amorphous GeSe, reaction Ge-Se + NH3 → Ge-NH2 + H-Se of one molecule with one Ge-Se bond, at one 2.4 Å bond picked as typical, with the attacked Ge bonded to 2 Se and 2 Ge, and the leaving Se to 2 Ge at an angle of 94° to the bond, in the product / r2SCAN+rVV10 (remark: a learned potential made the glass; other bonds change too) / net Bader charge of the germanium atom under attack 0.68 e / Bader charge on the leaving Se atom -0.32 e / Bader charge of the nitrogen from the molecule -1.35 e / Bader charge on the transferred H atom -0.06 e
non-crystalline GeSe2, reaction Ge-Se + H2S → Ge-SH + H-Se of one molecule with one Ge-Se bond, at one 2.44 Å bond picked for a low transition state, with the attacked Ge bonded to 2 Se, and the leaving Se to 2 Ge at an angle of 94° to the bond, at the transition state / r2SCAN+rVV10 (remark: a learned potential made the glass; the attacked bond doesn't fully break) / net Bader charge of the germanium atom under attack 0.75 e / Bader charge on the leaving Se atom -0.36 e / Bader charge of the sulfur from the molecule -0.33 e / Bader charge on the transferred H atom 0.15 e
non-crystalline GeS2, reaction Ge-S + H2 → Ge-H + H-S of one molecule with one Ge-S bond, at one 2.22 Å bond picked as typical, with the attacked Ge bonded to 4 S, and the leaving S to 2 Ge at an angle of 106° to the bond, before the molecule comes / r2SCAN+rVV10 (remark: a learned potential made the glass) / net Bader charge of the germanium atom under attack 1.41 e / Bader charge on the leaving S atom -0.70 e